First-principles data

| Compound | Case | Functional | Remark | Fermi-referenced Mo 3d5/2 XPS binding energy calibrated to a single measured peak [eV] | XPS chemical shift of Mo 3d5/2 from the substrate component [eV] | Mo 3d5/2 BE shift from the substrate line (initial-state part only) [eV] | Mo 3d5/2 XPS shift due to final-state effects, measured from the substrate's own peak [eV] |
|---|---|---|---|---|---|---|---|
| bare Mo(110) | surface Mo atom (bonded to H and 10 Mo, and to 2 B of the adsorbate; level with the adsorbate-free surface's top heavy atom) beside reacted B2H6 (split into B2H5 (on Mo) and H (on Mo)), coverage 0.89 per nm² | r²SCAN ΔSCF on r²SCAN+rVV10 geometries | its lab check passed, but had no case like this; other products may be lower | 227.67 | -0.23 | -0.19 | -0.04 |